## TaW7 [P4/mmm, #123]
PET-OMAD-S (machine-learned potential) results
formation energy: -0.04 eV per atom

## aluminium monotelluride [Fm-3m, #225], +0.75% uniaxial strain along [001]
DFT-PBEsol results
V/N: 24.4 Å^3/atom

## Y6Ge3Se2S [C2/m]
DFT-HSE06 results
V/N: 24.5 Å^3/atom

## RbCs2As [Fm-3m, #225]
DFT-r2SCAN results
conduction-band effective mass: 0.19 m_e

## LaYIn2O6 [Pmn21, #31]
DFT-r2SCAN results
conduction-band effective mass: 0.42 m_e

## Sr2LaNi [P4mm, #99]
PET-OMat-S (machine-learned potential) results
V/N: 35.2 Å^3/atom

## HgCd2Sn2Te5 [Imm2]
DFT-PBEsol results
G_H: 19.96 GPa
Hill-averaged Young's modulus: 53.05 GPa
Poisson's ratio (Voigt–Reuss–Hill average): 0.329
longitudinal sound velocity v_l (polycrystalline): 3.214 km s⁻¹
aggregate shear-wave velocity V_S: 1.623 km s⁻¹
elastic Debye temperature θ_D: 177.3 K

## TaRuCo [P63/mmc], at 9 GPa
PET-OMat-S (machine-learned potential) results
V/N: 13.4 Å^3/atom

## In2AlBAs4 [Amm2, #38], +1.5% biaxial strain in the (001) plane
N12 results
V/N: 22.8 Å^3/atom

## TaIrZn [Imm2, #44]
DFT-PBEsol results
remark: without LO-TO splitting
top zone-centre optical mode: 229 cm-1

## AlBN2 [P-4m2], at 2.5 GPa
DFT-r2SCAN results
V/N: 8.0 Å^3/atom

## HfNiP [P-6m2, #187], +2.4% biaxial strain in the (0001) plane, other dimensions held
DFT-HSE06 results
calculated band-gap energy: 0.00 eV

## TiIrRhIn [I-4m2, #119], -1% biaxial strain in the (001) plane
DFT-HSE06 results
remark: without LO-TO splitting
top zone-centre optical mode: 256 cm-1

## RuIr3 [I4/mmm, #139]
HSE12 results
D(E) averaged from about 0.2 eV below to about 0.2 eV above E_F: 0.639 states/eV per atom
average v_F: 8.044 10⁵ m/s

## CsK2Cu3As2 [R-3m, #166]
TM results
V/N: 24.6 Å^3/atom

## HgGaAlTe3Se [P1]
optB86b-vdW results
remark: doubtful: it includes the strain energy of another functional's geometry
formation energy: -0.36 eV per atom

## ordered Mg0.25Cd0.75Se0.25Te0.75 [P3m1, #156], -0.75% uniaxial strain along [11-20]
HSEsol results
V/N: 32.1 Å^3/atom

## ordered PtTe0.25S0.75Se [Cm, #8]
r2SCAN+D3(BJ) results
mean interatomic distance between sulfur and its 3 nearest neighbouring atoms: 2.418 angstrom
mean interatomic distance between tellurium and its 3 nearest neighbouring atoms: 2.623 angstrom

## stannite CZGSe
MACE-MPA-0 (machine-learned potential) results
remark: without LO-TO splitting
top zone-centre optical mode: 243 cm-1

## Na2BeGeSe4 [I-4]
HLE17 results
orientationally averaged effective hole mass (harmonic average): 0.683 m_e

## HfMoGe2 [Imm2, #44]
DFT-r2SCAN results
D(E) averaged from about 0.2 eV below to about 0.2 eV above E_F: 0.843 states/eV per atom
average v_F: 2.415 10⁵ m/s
orientationally averaged unscreened plasma frequency: 2.982 eV
product of resistivity and electron mean free path, averaged over directions: 18.19 10⁻¹⁶ Ω m²

## Au3Sn6BiSb2 [C2/m, #12], -0.75% uniaxial strain along [001]
HISS results
calculated band-gap energy: 0.00 eV

## SrPt2Cu3 [P6/mmm, #191]
BEEF-vdW results
remark: without LO-TO splitting
top zone-centre optical mode: 212 cm-1

## La2CdCu [P4/mmm, #123]
r2SCAN+SOC results
formation energy: -0.24 eV per atom

## In3GaP4 [Pmm2]
r2SCAN+D3(BJ)-ATM results
V/N: 24.0 Å^3/atom

## Sb2S2Te [R-3m], +0.75% biaxial strain in the (0001) plane
r2SCAN+D4 results
V/N: 27.2 Å^3/atom

## KTlCu4Nb2S8 [Pm, #6], -1% biaxial strain in the (100) plane
DFT-r2SCAN results
remark: without LO-TO splitting
top zone-centre optical mode: 447 cm-1

## Mg2ZrGeN4 [Pmn21, #31]
PET-OMat-S (machine-learned potential) results
formation energy: -0.95 eV per atom

## WMo2STe3Se2 [Cm, #8]
DD-r2SCANH results
calculated band-gap energy: 1.36 eV

## LuAg2In [I4/mmm, #139]
OFR2 results
D(E) averaged from about 0.4 eV below to about 0.4 eV above E_F: 0.332 states/eV per atom

## AuNi2In [F222, #22]
WC results
D(E) averaged from about 0.4 eV below to about 0.4 eV above E_F: 0.847 states/eV per atom

## CsK2Au3 [P4/mmm, #123]
DFT-r2SCAN results
frequency of the lowest Γ-point optical mode (negative values denote imaginary frequencies): 26.00 cm-1